DFT results

Q: What does DFT-r2SCAN give for Y7CoSe5 (space group Cmc21)?
A: The electronic DOS at the Fermi energy is 0.40 per eV per atom.

Q: What does r2SCAN+rVV10 give for CsCaTmBr6 (cesium calcium thulium bromide) (space group P312, no. 149)?
A: The energy separation between the two highest valence bands is 0.00 eV.